Crystal	System	Method	Remark	Lowest single-hop barrier (charge +1, F moves to another place) [eV]
O-site F dopant in amorphous InGaZnO (In/Ga/Zn = 10/1/1)	site-averaged	r²SCAN	a learned potential made the glass; not checked against measurements; a lower hop is often missed; one hop doesn't show how mobile it is; the sites that gave a value needn't be typical	1.67